First-principles data

Within HISS, a V_O centre in the near-interface region of Al2O3 on cation-terminated In0.5Ga0.5As(001) (5.8 Å into the amorphous Al2O3 from interface 2, the lower cation-terminated (001) face of In0.5Ga0.5As against Al2O3, at a site bonded to 3 Al) (remark: one site in one model; a nearby site is lower; a lower state of another sort isn't counted; not converged with the cell's size; a lower structure may be missing; the same calculation in HSE06 missed its lab check) is found to have a transition level above valence band of In0.5Ga0.5As (+2/0) of 0.77 eV.